Simulation summary

rhombohedral NaSmS$_2$ (R$\bar{3}$m) was studied in r²SCAN, where its strongest infrared line equals 179 cm-1, its strongest infrared line's intensity equals 1239 km/mol, its total infrared intensity equals 1604 km/mol and its highest polar longitudinal frequency equals 308 cm-1.
Within r²SCAN, NASICON-type magnesium titanium phosphate is found to have a strongest infrared line of 941 cm-1, a strongest infrared line's intensity of 11068 km/mol, a total infrared intensity of 53343 km/mol and a highest polar longitudinal frequency of 1289 cm-1.
Within r2SCAN+rVV10 and r2SCAN, orthorhombic CaAl$_2$Se$_4$ (Cccm) is found to have a strongest infrared line of 325 cm-1, a strongest infrared line's intensity of 653 km/mol, a total infrared intensity of 2470 km/mol and a highest polar longitudinal frequency of 418 cm-1.
BiAuO3 (Pbcm) was studied in r²SCAN, where its strongest infrared line equals 545 cm-1, its strongest infrared line's intensity equals 1068 km/mol, its total infrared intensity equals 3779 km/mol and its highest polar longitudinal frequency equals 660 cm-1.
CuCr3O8 (C2/m) was studied in r2SCAN+U and PBEsol+U, where its strongest infrared line equals 746 cm-1, its strongest infrared line's intensity equals 4677 km/mol, its total infrared intensity equals 14790 km/mol and its highest polar longitudinal frequency equals 960 cm-1.
tetragonal aluminum phosphate (I$\bar{4}$) was studied in r²SCAN, where its strongest infrared line equals 1113 cm-1, its strongest infrared line's intensity equals 2071 km/mol, its total infrared intensity equals 4434 km/mol and its highest polar longitudinal frequency equals 1240 cm-1.
Within r²SCAN, orthorhombic zinc sulfate (Cmcm) is found to have a strongest infrared line of 1003 cm-1, a strongest infrared line's intensity of 1231 km/mol, a total infrared intensity of 3994 km/mol and a highest polar longitudinal frequency of 1262 cm-1.
Li2AlO(BO3) (P21/c) was studied in r²SCAN, where its strongest infrared line equals 1375 cm-1, its strongest infrared line's intensity equals 932 km/mol, its total infrared intensity equals 5046 km/mol and its highest polar longitudinal frequency equals 1473 cm-1.
Within r2SCAN+U+rVV10 and HSE06, monoclinic Mn$_5$CrO$_{12}$ (C2/m) is found to have a strongest infrared line of 463 cm-1, a strongest infrared line's intensity of 7943 km/mol, a total infrared intensity of 20061 km/mol and a highest polar longitudinal frequency of 731 cm-1.
Mg3MoN4 (C2/m) was studied in r²SCAN, where its strongest infrared line equals 669 cm-1, its strongest infrared line's intensity equals 1656 km/mol, its total infrared intensity equals 8821 km/mol and its highest polar longitudinal frequency equals 916 cm-1.
Within r²SCAN, Mg2CdS3 (Fdd2) is found to have a strongest infrared line of 347 cm-1, a strongest infrared line's intensity of 321 km/mol, a total infrared intensity of 2065 km/mol and a highest polar longitudinal frequency of 407 cm-1.
Within r2SCAN+rVV10 and r2SCAN, monoclinic tellurium dioxide (C2/c) is found to have a strongest infrared line of 342 cm-1, a strongest infrared line's intensity of 1110 km/mol, a total infrared intensity of 2498 km/mol and a highest polar longitudinal frequency of 722 cm-1.
Within r²SCAN, 1M-K$_3$Co(CN)$_6$ is found to have a strongest infrared line of 2172 cm-1, a strongest infrared line's intensity of 351 km/mol, a total infrared intensity of 1926 km/mol and a highest polar longitudinal frequency of 2178 cm-1.
Within r²SCAN, triclinic Na$_4$MoO$_2$N$_2$ (P$\bar{1}$) is found to have a strongest infrared line of 809 cm-1, a strongest infrared line's intensity of 1329 km/mol, a total infrared intensity of 4224 km/mol and a highest polar longitudinal frequency of 935 cm-1.
monoclinic lutetium thiophosphate (P2$_1$/c) was studied in r2SCAN+rVV10 and r2SCAN, where its strongest infrared line equals 606 cm-1, its strongest infrared line's intensity equals 497 km/mol, its total infrared intensity equals 1737 km/mol and its highest polar longitudinal frequency equals 639 cm-1.
Lu$_3$Ga$_5$O$_{12}$ garnet was studied in r²SCAN, where its strongest infrared line equals 301 cm-1, its strongest infrared line's intensity equals 3898 km/mol, its total infrared intensity equals 13175 km/mol and its highest polar longitudinal frequency equals 726 cm-1.